Simulation summary

Compound; System; Functional; Remark; Standard deviation of the initial-state Al 2p core-level shift across atoms [eV]
cation-terminated In0.5Ga0.5As(001) capped with Al2O3; mean line of the regular Al atoms inside the amorphous Al2O3 in a stack; PBEsol on HSE06 geometries; "one small model of the interface; the alloy is an ordered stand-in; the frozen core made Al's shifts 12% off in test molecules"; 0.31
In0.5Al0.5As/In0.5Ga0.5As(001) with the In0.5Al0.5As coherently strained to the substrate; mean line of the regular Al atoms inside the In0.5Al0.5As in a stack; PBEsol on HSE06 geometries; "one small model of the interface; the alloy is an ordered stand-in; the frozen core made Al's shifts 12% off in test molecules"; 0.00
β-Ga2O3(-201) capped with amorphous Al2O3; mean line of the regular Al atoms inside the amorphous Al2O3 in a stack; PBEsol on HSE06 geometries; "one small model of the interface; the glass has partly ordered; the frozen core made Al's shifts 12% off in test molecules"; 0.25